* clean Mo(110), band of the C-H stretch of CH bonded to two C and three Mo (mixed with the C-H stretch of CH bonded to two C, Mo and Pt; the higher in wavenumber of 2 such; one mode per cell) at the reacting site after the step Pt(MeCp)Me3 → Pt(MeCp)Me2* + Me*, computational cell 1.1 nm² in area: rev-vdW-DF2 (remark: other bonds also changed, which the equation doesn't show; the product may have lower forms) mean length of the stretching bonds 1.105 Å